the reaction Mo(CO)3* → Mo(CO)2* + CO* on Mo(321) was studied in RPBE//rev-vdW-DF2 (remark: this method puts whole depositions too far uphill), where its reaction energy for separately adsorbed reactants and products equals -0.29 eV.
Within rev-vdW-DF2, CoSi₂(110), Co/Si-terminated: cyclo[CH(SiCl₂)CHCHCHCH]* → cyclo[CH(SiCl)CHCHCHCH]* + Cl* (remark: not checked against measurements) is found to have a reaction energy for separately adsorbed reactants and products of 0.20 eV.